NiSi [Pnma, #62], Ga–O complex, with Ga substituting for Si and O sitting off-center in the Ni vacancy,, MnP-type lattice, 96-site simulation cell, pair at r = 2.03 Å, nominal site separation 2.31 Å, coordination shells share no host atoms, 2 Si around O
functional: r²SCAN
change in the relaxation volume on pairing: 0.1 Å³
largest displacement of a host atom: 0.29 Å
Bader charge of Ga: 0.69 e
shortest Ga-Ni distance: 2.35 Å
displacement of Ga off the lattice site: 0.17 Å
Bader charge of O: -1.63 e

Ru [P63/mmc], Al-P pair (Al on Ru's site and P on Ru's site), 96-site supercell, 4.25 Å apart, on lattice sites 4.27 Å apart, sharing 3 host neighbours
functional: r²SCAN
change in the relaxation volume on pairing: 0.2 Å³
largest displacement of a host atom: 0.05 Å
Bader charge of Al: 1.99 e
shortest Al-Ru distance: 2.67 Å
displacement of Al off the lattice site: 0.00 Å
Bader charge of P: -0.36 e